Compound & System & Functional & Remark & Rice-Wang strengthening energy per solute atom (positive = strengthening, negative = embrittling), solute in its most stable site on either fracture surface [eV] \\
\hline
tin at the Σ7 (321)[-111] symmetric tilt grain boundary in fcc gold & one solute atom per 0.95 nm² & RPBE & only its sign in r2SCAN was checked against measurements & -0.41 \\